ordered Si₀.₅Ge₀.₅ (#187), under +3.6% shear between [0001] and [112̄0] / PET-OMat-S (machine-learned potential) / energy relative to the unstrained cell 4.118 meV/atom / shear stress 1.654 GPa
wurtzite BeS (P63mc), +0.75% biaxial strain in the (11-20) plane / HSE06+BSE (remark: doubtful: the reference from which the result counts may be unsound) / binding energy of the lowest direct exciton 0.358 eV
Al₂BaSiSn (#156) / HSE06 / volume 27.0 Å³/atom
ordered InP₀.₂As₀.₈ (#119) / TPSSh / theoretical smallest direct gap 0.329 eV